{"formula": "CaWMnP2", "sg": "I-4m2", "case": "+1% uniaxial strain along [100]", "xc": "PBEsol", "net magnetization [μB per atom]": 0.46}
{"formula": "Nb3Ru3Ga2", "sg": "R3m", "xc": "HSE06", "E_form [eV per atom]": -0.47}
{"formula": "K2GaH5", "sg": "P4/mmm", "xc": "PET-OMat-S (machine-learned potential)", "V/N [A^3/atom]": 15.8}
{"formula": "C6H8FNTe2", "sg": "P41", "xc": "HSE06+D3", "theoretical smallest direct gap [eV]": 2.672}
{"formula": "Cs2Rb2Mg4Sb3As", "sg": "I4mm", "xc": "PET-OMAD-S (machine-learned potential)", "GH [GPa]": 12.22, "VRH Young's modulus [GPa]": 30.44, "elastic stiffness constant C11 [GPa]": 48.60, "elastic stiffness constant C12 [GPa]": 6.06, "elastic stiffness constant C13 [GPa]": 11.94, "elastic stiffness constant C33 [GPa]": 26.48}
{"formula": "UIn3", "sg": "Pm-3m", "xc": "PBEsol", "remark": "not the ground state", "ΘD (elastic) [K]": 242.3, "observed": "Debye temperature = 174 K (AuCu3 type, powder, 0 K, calorimetric, approximate, not corrected for antiferromagnetic contribution, low-temperature specific heat)"}
{"formula": "LaCoGe", "sg": "P4/nmm", "xc": "PBEsol", "average DOS within approximately ±0.2 eV of the Fermi level [states/eV per atom]": 0.569, "DOS spin polarization near EF [%]": 25.58, "maximum spin magnetic moment on a single atom [μB]": 0.475, "MAE (positive for easy axis) [meV atom⁻¹]": -0.029, "MAE density (easy axis if positive) [MJ/m³]": -0.235, "orbital part of the moment on the most strongly magnetic element [μB]": 0.022}
{"formula": "MgHgZnSe3", "sg": "Imm2", "xc": "HLE17", "theoretical smallest direct gap [eV]": 1.460}
{"formula": "HfNb2Cr2N5", "sg": "Imm2", "xc": "HSE12", "net magnetization [μB per atom]": 0.41}
{"formula": "trirutile Ta2VO6", "case": "+2% biaxial strain in the (100) plane", "xc": "LDA+U", "remark": "not the ground state", "maximum spin magnetic moment on a single atom [μB]": 2.545}
{"formula": "VMnIr2", "sg": "P4/mmm", "xc": "MACE-MPA-0 (machine-learned potential)", "elastic stiffness constant C44 [GPa]": 170.5, "polycrystalline Poisson's ratio ν (Hill average)": 0.231, "longitudinal sound speed in the polycrystalline material [km/s]": 5.481, "transverse sound velocity vt of the polycrystalline aggregate [km/s]": 3.243, "ΘD (elastic) [K]": 447.1}
{"formula": "NiAgBi4", "sg": "P4/mmm", "xc": "HSE06", "average DOS within approximately ±0.2 eV of the Fermi level [states/eV per atom]": 0.339}